Simulation summary

Im-3m W(110) on R-3m RbTmO2(0001) by r2SCAN+rVV10 (remark: this method failed a lab check: work of separation) -> ideal work of separation (W_sep) 0.49 J/m2
interface of InGaP (In content 81.25%) with InAlAs (In content 62.5%) on InP(110) by HSE06 + spin-orbit coupling -> conduction band discontinuity ΔE_c (positive if higher in In0.625Al0.375As) 0.102 eV, valence band discontinuity ΔE_v (positive if higher in In0.8125Ga0.1875P) -0.249 eV, theoretical bandgap of In0.8125Ga0.1875P 1.310 eV, theoretical bandgap of In0.625Al0.375As 1.162 eV
P6/mmm BaAg5(11-21) on Fm-3m ZrC(100) by r2SCAN+rVV10 -> ideal work of separation (W_sep) 1.64 J/m2, shortest distance across the interface 2.19 Å, contact potential difference (CPD) -0.66 eV
tetragonal ZnSnAs2(100)/cubic CuI(100) stack, lattice match 2 by r2SCAN+rVV10 with HSE06 band edges (remark: not checked against measurements) -> valence band discontinuity ΔE_v (positive if higher in ZnSnAs2) 0.11 eV, conduction band discontinuity ΔE_c (positive if higher in ZnSnAs2) -1.80 eV
Zn(0001)/TiN(001) by r2SCAN+rVV10 -> separation work 1.19 J/m2, effective work of adhesion min(W_sep, 2γ_metal) 1.15 J/m2, θ_c 0 deg, interface spacing 2.66 Å
interface of InPSb (Sb content 18.75%) with HgMgS (Hg content 50%) on InP(110) by HSE06 + spin-orbit coupling (remark: this method failed a lab check: barrier for electrons) -> conduction band discontinuity ΔE_c (positive if higher in Hg0.5Mg0.5S) -0.287 eV
α-FeSi2 on Si(110), with segregated As by r2SCAN with HSE06 band edges (remark: this method failed its lab check) -> n-type barrier height 0.20 eV, p-type barrier height 0.92 eV
inverse perovskite Ti3AlN(110)/tetragonal ZnSnAs2(110) by r2SCAN+rVV10 with HSE06 band edges (remark: this method failed a lab check: a barrier's change between two metals on one substrate) -> n-type barrier height 0.42 eV, p-type barrier height 0.23 eV
hexagonal MoS2(0001)/ε-GaSe(0001) stack by r2SCAN+rVV10 with HSE06 band edges -> valence band discontinuity ΔE_v (positive if higher in MoS2) -0.33 eV, conduction band discontinuity ΔE_c (positive if higher in MoS2) -0.66 eV
tetragonal CdZnTe2(112) [zincblende (110)] covered by orthorhombic TiSi(110) by r2SCAN+rVV10 -> shortest distance across the interface 2.56 Å, dipole potential step across the interface -0.29 eV
AlSb(110) contacted by Er3Si5 by DFT-r2SCAN -> interface energy -0.10 J/m2
amorphous Zr0.8Al0.2O1.9 on 4H-SiC by dielectric-dependent PBE0 (remark: a learned potential made the glass) -> theoretical E_g,ins 5.797 eV